Simulation summary

PBE0-D3(BJ) on r²SCAN+rVV10 geometries run on a-SiCN:H (39 at.% H, Si36N22C28H54), reaction Si-CH3 + H2 → Si-H + CH4 of one molecule with one Si-CH3 bond, site selected as typical, Si–C distance 1.87 Å, first shell of 2 N and 2 C for the attacked Si, 3 H and 1 Si for the leaving C, Si–C–neighbor angles 107°, 111°, 115° (remark: the glass is a bond-switching model) finished: calculated electronic gap of the cell at k = 0 before the gas molecule enters = 5.41 eV, calculated supercell band gap at Γ with the unreacted molecule nearby = 5.41 eV, calculated electronic gap of the cell at k = 0 in the transition state (TS) = 5.37 eV, calculated Γ-point electronic gap of the cell in the reaction's final state = 5.41 eV
PBE0-D3(BJ) on r²SCAN+rVV10 geometries run on Si27C18O45H54 supercell representing low-k OSG (SiCOH) with 2 terminal methyls per 3 Si, reaction Si-O + H2S → Si-SH + H-O of one molecule with one Si-O bond, single site chosen for a low-energy transition state: bond length 1.63 Å, Si under attack with 3 O and 1 C neighbors, departing O with 2 Si neighbors and a bond angle of 140° (remark: the glass is a bond-switching model) finished: calculated electronic gap of the cell at k = 0 before the gas molecule enters = 7.88 eV, calculated supercell band gap at Γ with the unreacted molecule nearby = 6.49 eV, calculated electronic gap of the cell at k = 0 in the transition state (TS) = 6.37 eV, calculated Γ-point electronic gap of the cell in the reaction's final state = 6.90 eV